Simulation summary

compound	space group	system	functional	remark	result
MnP-type NiGe	-	-	DFT-r2SCAN	-	density of states within about 0.2 eV of the Fermi level 0.302 states/eV per atom
Pt<sub>2</sub>SSe<sub>3</sub>	P3m1, no. 156	ε_[11-20] = +1.2%, uniaxial	DFT-PBE	doubtful	density of states within about 0.2 eV of the Fermi level 0.211 states/eV per atom
HfTa<sub>2</sub>Nb<sub>2</sub>C<sub>5</sub>	Cm, no. 8	(001) biaxial strain, ε = -0.8%	DFT-PBEsol	-	density of states within about 0.2 eV of the Fermi level 0.306 states/eV per atom; energy relative to the unstrained cell 3.285 meV/atom; mean in-plane stress, positive in tension -5.885 GPa
CrNbS4	P-6m2	+1% biaxial strain in the (0001) plane	rev-vdW-DF2	doubtful	density of states within about 0.2 eV of the Fermi level 0.517 states/eV per atom; energy relative to the unstrained cell 2.701 meV/atom; mean in-plane stress, positive in tension 2.307 GPa
ZrZnP	P-62m	-	DFT-PBE	-	density of states within about 0.2 eV of the Fermi level 0.586 states/eV per atom
Ti<sub>4</sub>InAlC<sub>2</sub>	P-6m2, no. 187	(0001) biaxial strain, ε = +1.5%	DFT-PBE	-	density of states within about 0.2 eV of the Fermi level 0.327 states/eV per atom; energy relative to the unstrained cell 6.469 meV/atom; mean in-plane stress, positive in tension 4.682 GPa
RuIr<sub>5</sub>	C2/m, no. 12	uniaxial ε_[001] = -3.6%, ε<sub>⊥</sub> = 0	optB88-vdW	-	density of states within about 0.2 eV of the Fermi level 0.816 states/eV per atom
TiCo	Pm-3m, no. 221	-	WC	-	density of states within about 0.2 eV of the Fermi level 1.159 states/eV per atom; mean Fermi velocity 3.202 10⁵ m/s; spin polarisation near the Fermi level 9.42 %; largest spin moment on one atom 0.718 μB
ZrBr	R-3m	+2.4% biaxial strain in the (0001) plane, other dimensions held	PBE+D3(BJ)	doubtful	density of states within about 0.2 eV of the Fermi level 0.172 states/eV per atom
Cu3Au-type PtNi<sub>3</sub>	-	cell parameters taken from PtCu<sub>3</sub>	DFT-PBE	-	density of states within about 0.2 eV of the Fermi level 1.691 states/eV per atom; mean Fermi velocity 2.459 10⁵ m/s; spin polarisation near the Fermi level -73.27 %; largest spin moment on one atom 0.795 μB
C15 ZrV<sub>2</sub>	-	+1% biaxial strain in (110), no Poisson relaxation	DFT-PBEsol	-	density of states within about 0.2 eV of the Fermi level 1.956 states/eV per atom; energy relative to the unstrained cell 3.282 meV/atom; mean in-plane stress, positive in tension 2.947 GPa
TiWN	Cm, no. 8	-2.25% biaxial strain in (001), no Poisson relaxation	LAK	-	density of states within about 0.2 eV of the Fermi level 0.302 states/eV per atom
Na<sub>2</sub>H<sub>2</sub>NI	Pm, no. 6	-	DFT-PBEsol	-	density of states within about 0.2 eV of the Fermi level 0.114 states/eV per atom
CuS	P4<sub>2</sub>/mmc, no. 131	ε_[110] = +1.5%, uniaxial	PBE+D4	-	density of states within about 0.2 eV of the Fermi level 0.385 states/eV per atom; mean Fermi velocity 6.270 10⁵ m/s; energy relative to the unstrained cell -0.050 meV/atom; uniaxial stress, positive in tension -0.059 GPa
SnHg<sub>4</sub>SeTe<sub>4</sub>	R3m, no. 160	-	DFT-PBEsol	-	density of states within about 0.2 eV of the Fermi level 0.395 states/eV per atom
CsAuO<sub>2</sub>	P6<sub>3</sub>/mmc, no. 194	-	DFT-PBEsol	-	density of states within about 0.2 eV of the Fermi level 0.432 states/eV per atom